Computed values

Q: What does ωB97M-V//r2SCAN+rVV10 give for AlMe2Cl adsorbed on α-quartz SiO2(0001) with 9.7 F per nm² (adsorbed without dissociation, 0.70/nm²) (remark: not checked against measurements; counts from the monomer, though the vapour can be largely dimers; at best metastable, as a reacted form is lower in r2SCAN+rVV10)?
A: The adsorption energy (negative if bound) is -0.55 eV.